DFT results

* RuS4Ta [Amm2]: r2SCAN+rVV10 unscreened plasma energy of free electrons 1.60 eV, least unscreened plasma energy over polarisations 0.47 eV, lowest plasmon 0.56 eV, interband onset 1.00 eV, width of clear window above plasmon 0.44 eV, sunlight absorbed by an opaque piece 64 %
* Ce2Ge2In [P4/mbm]: DFT (r2SCAN) unscreened plasma energy of free electrons 2.05 eV, least unscreened plasma energy over polarisations 1.48 eV, lowest plasmon 14.01 eV, sunlight absorbed by an opaque piece 46 %, daylight through a 10 nm film 21 %, width of hyperbolic range 0.00 eV
* MgAu5Bi [P4/mmm]: DFT (r2SCAN) unscreened plasma energy of free electrons 6.34 eV, least unscreened plasma energy over polarisations 6.04 eV, plasmonic quality −ε1/ε2 at 633 nm 1.4, sunlight absorbed by an opaque piece 21 %, daylight through a 10 nm film 29 %, width of hyperbolic range 0.00 eV
* B2Rh5TiY2 [P4/mbm]: DFT (r2SCAN) unscreened plasma energy of free electrons 3.41 eV, least unscreened plasma energy over polarisations 1.88 eV, lowest plasmon 12.94 eV, sunlight absorbed by an opaque piece 47 %, daylight through a 10 nm film 27 %, width of hyperbolic range 0.00 eV
* SmGa6 [P4/nbm]: DFT (r2SCAN) unscreened plasma energy of free electrons 4.35 eV, least unscreened plasma energy over polarisations 2.58 eV, lowest plasmon 14.06 eV, plasmonic quality −ε1/ε2 at 633 nm 0.00, sunlight absorbed by an opaque piece 36 %, daylight through a 10 nm film 12 %
* Cu2PdTi [Pmmn]: DFT (r2SCAN) unscreened plasma energy of free electrons 3.71 eV, least unscreened plasma energy over polarisations 2.94 eV, lowest plasmon 10.90 eV, sunlight absorbed by an opaque piece 44 %, daylight through a 10 nm film 21 %, width of hyperbolic range 0.00 eV
* Pd3PrS4 [Pm-3n]: DFT (r2SCAN) unscreened plasma energy of free electrons 2.45 eV, lowest plasmon 18.76 eV, sunlight absorbed by an opaque piece 62 %, daylight through a 10 nm film 37 %, mean interband ε2 from 800 to 2500 nm 7.4
* Au3Ni [I4/mmm]: DFT (r2SCAN) unscreened plasma energy of free electrons 5.04 eV, plasmonic quality −ε1/ε2 at 633 nm 0.39, sunlight absorbed by an opaque piece 32 %, daylight through a 10 nm film 24 %, mean interband ε2 from 800 to 2500 nm 45
* Ir5Ta4Zr [P4/mmm]: DFT (r2SCAN) unscreened plasma energy of free electrons 6.59 eV, least unscreened plasma energy over polarisations 5.86 eV, lowest plasmon 14.20 eV, sunlight absorbed by an opaque piece 39 %, daylight through a 10 nm film 19 %, width of hyperbolic range 0.00 eV
* CaPt2Sn2 [P4/nmm]: DFT (r2SCAN) unscreened plasma energy of free electrons 4.95 eV, least unscreened plasma energy over polarisations 3.08 eV, lowest plasmon 12.11 eV, plasmonic quality −ε1/ε2 at 633 nm 0.77, sunlight absorbed by an opaque piece 34 %, daylight through a 10 nm film 38 %
* DyTiGe [P4/nmm]: DFT (r2SCAN) unscreened plasma energy of free electrons 2.81 eV, least unscreened plasma energy over polarisations 1.74 eV, lowest plasmon 15.71 eV, sunlight absorbed by an opaque piece 53 %, daylight through a 10 nm film 25 %, width of hyperbolic range 0.00 eV
* Ni2CuZn9 [P-1]: DFT (r2SCAN) unscreened plasma energy of free electrons 6.22 eV, least unscreened plasma energy over polarisations 5.89 eV, lowest plasmon 12.97 eV, sunlight absorbed by an opaque piece 31 %, daylight through a 10 nm film 17 %, width of hyperbolic range 0.00 eV
* AuPdPtZn [P4mm]: DFT (r2SCAN) unscreened plasma energy of free electrons 6.87 eV, least unscreened plasma energy over polarisations 6.76 eV, plasmonic quality −ε1/ε2 at 633 nm 0.34, sunlight absorbed by an opaque piece 34 %, daylight through a 10 nm film 27 %, width of hyperbolic range 0.00 eV
* In4PdRh2 [I4/mmm]: DFT (r2SCAN) unscreened plasma energy of free electrons 5.54 eV, least unscreened plasma energy over polarisations 4.44 eV, lowest plasmon 11.77 eV, sunlight absorbed by an opaque piece 40 %, daylight through a 10 nm film 38 %, width of hyperbolic range 0.00 eV
* Hf2Zn [I4/mcm]: DFT (r2SCAN) unscreened plasma energy of free electrons 3.18 eV, least unscreened plasma energy over polarisations 2.92 eV, lowest plasmon 16.74 eV, plasmonic quality −ε1/ε2 at 633 nm 0.09, sunlight absorbed by an opaque piece 39 %, daylight through a 10 nm film 21 %
* AuCaPdY [Amm2]: DFT (r2SCAN) unscreened plasma energy of free electrons 4.26 eV, least unscreened plasma energy over polarisations 3.52 eV, lowest plasmon 9.08 eV, plasmonic quality −ε1/ε2 at 633 nm 0.16, sunlight absorbed by an opaque piece 40 %, daylight through a 10 nm film 32 %
* La6RhSe5 [C2/m]: r2SCAN+rVV10 unscreened plasma energy of free electrons 1.87 eV, least unscreened plasma energy over polarisations 1.76 eV, lowest plasmon 11.61 eV, sunlight absorbed by an opaque piece 57 %, daylight through a 10 nm film 66 %, width of hyperbolic range 0.00 eV
* Al4La2Pd3Sn [P-4m2]: DFT (r2SCAN) unscreened plasma energy of free electrons 3.89 eV, least unscreened plasma energy over polarisations 2.50 eV, lowest plasmon 13.16 eV, plasmonic quality −ε1/ε2 at 633 nm 0.01, sunlight absorbed by an opaque piece 42 %, daylight through a 10 nm film 25 %
* Ag2Ga6Sr [Immm]: DFT (r2SCAN) unscreened plasma energy of free electrons 4.71 eV, least unscreened plasma energy over polarisations 4.37 eV, lowest plasmon 12.68 eV, plasmonic quality −ε1/ε2 at 633 nm 0.06, sunlight absorbed by an opaque piece 39 %, daylight through a 10 nm film 15 %
* CEr5Ge3 [P63/mcm]: DFT (r2SCAN) unscreened plasma energy of free electrons 2.03 eV, least unscreened plasma energy over polarisations 1.20 eV, lowest plasmon 15.70 eV, sunlight absorbed by an opaque piece 53 %, daylight through a 10 nm film 30 %, width of hyperbolic range 0.00 eV
* CaGaSr2 [P4/mmm]: DFT (r2SCAN) unscreened plasma energy of free electrons 3.37 eV, least unscreened plasma energy over polarisations 3.27 eV, lowest plasmon 9.39 eV, plasmonic quality −ε1/ε2 at 633 nm 1.6, sunlight absorbed by an opaque piece 31 %, daylight through a 10 nm film 59 %
* Fe3GaGe2 [P6/mmm]: DFT (r2SCAN) unscreened plasma energy of free electrons 2.57 eV, least unscreened plasma energy over polarisations 2.40 eV, lowest plasmon 18.03 eV, sunlight absorbed by an opaque piece 47 %, daylight through a 10 nm film 21 %, width of hyperbolic range 0.00 eV
* Ta3Zn4 [I4/mmm]: DFT (r2SCAN) unscreened plasma energy of free electrons 5.21 eV, least unscreened plasma energy over polarisations 3.36 eV, lowest plasmon 18.09 eV, sunlight absorbed by an opaque piece 42 %, daylight through a 10 nm film 24 %, width of hyperbolic range 0.00 eV
* pyrochlore O7Rh2Y2: DFT (r2SCAN) unscreened plasma energy of free electrons 1.51 eV, lowest plasmon 12.67 eV, sunlight absorbed by an opaque piece 76 %, daylight through a 10 nm film 85 %, mean interband ε2 from 800 to 2500 nm 5.0
* AuGaSrZn2 [Imm2]: DFT (r2SCAN) unscreened plasma energy of free electrons 5.61 eV, least unscreened plasma energy over polarisations 5.44 eV, lowest plasmon 11.37 eV, plasmonic quality −ε1/ε2 at 633 nm 0.83, sunlight absorbed by an opaque piece 29 %, daylight through a 10 nm film 27 %
* Al3NiSc [Pnma]: DFT (r2SCAN) unscreened plasma energy of free electrons 3.56 eV, least unscreened plasma energy over polarisations 2.24 eV, lowest plasmon 15.74 eV, sunlight absorbed by an opaque piece 42 %, daylight through a 10 nm film 25 %, width of hyperbolic range 0.00 eV
* CuGa3La2Zn4 [P-4m2]: DFT (r2SCAN) unscreened plasma energy of free electrons 4.58 eV, least unscreened plasma energy over polarisations 4.37 eV, lowest plasmon 13.15 eV, sunlight absorbed by an opaque piece 40 %, daylight through a 10 nm film 23 %, width of hyperbolic range 0.00 eV
* SmIr4B4 [P42/n]: DFT (r2SCAN) unscreened plasma energy of free electrons 2.46 eV, least unscreened plasma energy over polarisations 1.69 eV, lowest plasmon 20.82 eV, sunlight absorbed by an opaque piece 51 %, daylight through a 10 nm film 23 %, width of hyperbolic range 0.00 eV
* GaNi2Y2 [C2/c]: DFT (r2SCAN) unscreened plasma energy of free electrons 2.87 eV, least unscreened plasma energy over polarisations 2.51 eV, lowest plasmon 13.93 eV, plasmonic quality −ε1/ε2 at 633 nm 0.21, sunlight absorbed by an opaque piece 40 %, daylight through a 10 nm film 27 %
* BaIn2SnZn [Imm2]: DFT (r2SCAN) unscreened plasma energy of free electrons 3.90 eV, least unscreened plasma energy over polarisations 2.37 eV, lowest plasmon 10.61 eV, plasmonic quality −ε1/ε2 at 633 nm 0.07, sunlight absorbed by an opaque piece 37 %, daylight through a 10 nm film 20 %
* La3Rh2IrSn3 [P-62m]: DFT (r2SCAN) unscreened plasma energy of free electrons 2.73 eV, lowest plasmon 13.34 eV, sunlight absorbed by an opaque piece 50 %, daylight through a 10 nm film 23 %, width of hyperbolic range 0.00 eV, mean interband ε2 from 800 to 2500 nm 21
* Ni4PtSc [F-43m]: DFT (r2SCAN) unscreened plasma energy of free electrons 3.48 eV, plasmonic quality −ε1/ε2 at 633 nm 0.37, sunlight absorbed by an opaque piece 36 %, daylight through a 10 nm film 22 %, mean interband ε2 from 800 to 2500 nm 57